{"compound": "Ag1 Al2 Co1(10-10)", "space_group": "P-3m1, no. 164", "system": "9.8 Å film", "method": "PET-OMat-S (machine-learned potential)", "surface energy [J/m2]": 0.8}
{"compound": "Co1 Ti4 Zr1", "space_group": "P4/mmm, no. 123", "method": "PBEsol", "density of states within about 0.4 eV of the Fermi level [states/eV per atom]": 1.156, "spin polarisation near the Fermi level [%]": -0.45, "largest spin moment on one atom [μB]": 0.345}
{"compound": "LaPdZnGe2", "space_group": "I-4m2", "method": "r2SCAN", "lattice constant a [Å]": 4.266, "lattice constant c [Å]": 10.63}
{"compound": "As2 Se1 Si1 Y4", "space_group": "I-4m2, no. 119", "method": "PBEsol", "remark": "without LO-TO splitting", "top optical phonon [cm-1]": 278}
{"compound": "Co4 Ge6 Sr1", "space_group": "I-42m, no. 121", "method": "SevenNet-0 (machine-learned potential)", "energy of formation [eV/atom]": -0.3}
{"compound": "CoAuAgSn2", "space_group": "P3m1", "system": "(11-20) surface, 4.3 Å film", "method": "HSE03", "remark": "doubtful: it includes the strain energy of another functional's geometry", "surface energy [J/m2]": 0.3}
{"compound": "O4 Ti1 V1(110)", "space_group": "Pmma, no. 51", "system": "4.0 Å film", "method": "PBEsol", "mean distance to the nearest neighbour [Å]": 1.758, "distance between the film's outermost nuclei [Å]": 3.387, "shortest distance between two atoms [Å]": 1.709}
{"compound": "Al2 C2 Hf3 V1", "space_group": "P3m1, no. 156", "system": "neutral vacant aluminum site (next to 6 Al and 6 Hf), 32-atom cell", "method": "HSE12s", "density of states within about 0.4 eV of the Fermi level [states/eV per atom]": 0.318, "spin polarisation near the Fermi level [%]": -12.17, "largest spin moment on one atom [μB]": 1.470}
{"compound": "Cr1 Mo2 N4 Ru1(11-20)", "space_group": "P3m1, no. 156", "system": "4.2 Å film", "method": "HSE06", "remark": "doubtful: it includes the strain energy of another functional's geometry", "surface energy [J/m2]": 2.2}
{"compound": "Ag4Cu", "space_group": "C2/c", "system": "(001) surface, 4.6 Å film", "method": "HSE06", "remark": "doubtful: it includes the strain energy of another functional's geometry", "surface energy [J/m2]": 0.8}
{"compound": "La2AlSi", "space_group": "Amm2", "method": "PBEsol", "bulk modulus [GPa]": 57}
{"compound": "Cu3AgZn2Sn2S8", "space_group": "P1", "method": "r2SCAN-L", "remark": "doubtful: it includes the strain energy of another functional's geometry", "energy of formation [eV/atom]": -0.5}
{"compound": "Ag1 Ba1 Mg2 Zn1(100)", "space_group": "I4mm, no. 107", "system": "9.1 Å film", "method": "HSE06", "density of states within about 0.2 eV of the Fermi level [states/eV per atom]": 0.517}
{"compound": "Mo1 Nb2 W8", "space_group": "C2/m, no. 12", "method": "PBEsol", "density of states within about 0.4 eV of the Fermi level [states/eV per atom]": 0.427}
{"compound": "Mo2 Nb3 W1", "space_group": "Cm, no. 8", "method": "HSE06", "remark": "doubtful: it includes the strain energy of another functional's geometry", "energy of formation [eV/atom]": -0.1}
{"compound": "Co6 Ir1 Ni1", "space_group": "P-6m2, no. 187", "system": "neutral hydrogen at an interstitial site, 24-atom cell, from the pure elements", "method": "MACE-MPA-0 (machine-learned potential)", "defect formation energy [eV]": 0.0}
{"compound": "ordered Sr3.5Ca0.5NiS6", "space_group": "R32, no. 155", "method": "B1WC", "remark": "doubtful: it includes the strain energy of another functional's geometry", "energy of mixing from Ca4NiS6 and Sr4NiS6 in the R-3c structure [meV/atom]": -11.51}
{"compound": "Ag2 Rh1 Zr1", "space_group": "I4/mmm, no. 139", "method": "r2SCAN", "lattice constant a [Å]": 3.844, "lattice constant c [Å]": 9.196, "density [g/cm³]": 10.02, "mean distance to the nearest neighbour [Å]": 2.718, "shortest distance between two atoms [Å]": 2.718}
{"compound": "ordered InP0.25As0.75", "space_group": "Pmn2_1, no. 31", "system": "neutral vacant arsenic site (site 2 of 3), 32-atom cell, from the pure elements", "method": "BEEF-vdW", "remark": "doubtful: it includes the strain energy of another functional's geometry", "defect formation energy [eV]": 1.6}
{"compound": "Ca1 Cu2 Mg2", "space_group": "C2/m, no. 12", "method": "PBEsol", "density of states within about 0.2 eV of the Fermi level [states/eV per atom]": 0.449, "shear modulus (Hill average) [GPa]": 22.13, "Young's modulus (Hill average) [GPa]": 57.36, "Poisson's ratio (Hill average)": 0.296, "longitudinal speed of sound in a polycrystal [km/s]": 4.712, "transverse speed of sound in a polycrystal [km/s]": 2.537}
{"compound": "Hf2 Mg2 Ti1(110)", "space_group": "I4/mmm, no. 139", "system": "8.5 Å film", "method": "mBEEF", "work function [eV]": 3.8}
{"compound": "Nb1 Ti1 Zn2", "space_group": "P4/mmm, no. 123", "system": "neutral vacant titanium site, 32-atom cell, from the pure elements", "method": "MACE-MPA-0 (machine-learned potential)", "defect formation energy [eV]": 2.4}
{"compound": "Co2 Ni8 Pd1 Pt1", "space_group": "C2/m, no. 12", "method": "r2SCAN", "density of states within about 0.4 eV of the Fermi level [states/eV per atom]": 1.027, "spin polarisation near the Fermi level [%]": -72.83, "shear modulus (Hill average) [GPa]": 85.34, "Young's modulus (Hill average) [GPa]": 225.2, "highest zone-centre vibration of the computed cell [cm⁻¹]": 282.4, "largest spin moment on one atom [μB]": 2.064}
{"compound": "ordered In0.25Ga0.125Al0.625N", "space_group": "Cm, no. 8", "method": "BLYP", "computed widest gap near the Fermi level [eV]": 2.047, "computed gap between filled and empty levels [eV]": 2.047}